DFT results

With hybrid DFT (HSE06), we obtain for the (100) surface of TiNb3C2N2 in I4/mmm (10.9 Å film) (remark: doubtful: it includes the strain energy of another functional's geometry) a surface energy of 1.4 J/m2.
With PBEsol+SOC, we obtain for the (0 0 1) facet of LiUN2 in I4_1/amd (16.5 Å film) (remark: doubtful) a surface energy of 0.9 J/m2.
With EAM (force field), we obtain for the (010) surface of Co4PdNi in Amm2 (6.4 Å film) a surface energy of 2.1 J/m2.
With DFT (PBEsol), we obtain for the (0001) facet of ScPt3Ga3 in R-3 (11.7 Å film) a surface energy of 1.4 J/m2.